| Formula | Functional | Shortest Si-Hf distance (adsorbate Si, surface Hf) [Å] | Shortest Si-Si bond length at the adsorbate/surface interface [Å] | Shortest H-Hf distance (adsorbate H, surface Hf) [Å] | Shortest C-Hf distance (adsorbate C, surface Hf) [Å] | Longest C-C bond length in the adsorbate [Å] | C–Si bond length in the adsorbate [Å] |
|---|---|---|---|---|---|---|---|
| cyclo[C(CH<sub>3</sub>)(SiH<sub>3</sub>)CHCHCHCH](ads) on HfSi(210) (Si-terminated, axis convention b < c < a) | rev-vdW-DF2 | 2.77 | 2.83 | 1.97 | 2.63 | 1.54 | 2.00 |